Computed values

Formula & System & Functional & Remark & Energy relative to AbBcA BaAcB stacking [meV per unit cell] & d_int (distance between the layers' facing atomic planes) [Å] & Potential step ΔV (upper minus lower vacuum) [mV] \\
\hline
bilayer of α-In2Se3-type In2Te3 (fourfold side down) midway between AbBcA BaAcB and AbBcA CbBaC stacking & stacking written from the bottom layer up, anion sites capitalized & r2SCAN+rVV10 & not checked against measurements; rough, as the gap is nearly or fully closed; a layer's own planes slip at some shifts, so it may keep its form only by symmetry & 24.26 & 3.478 & -1851.1 \\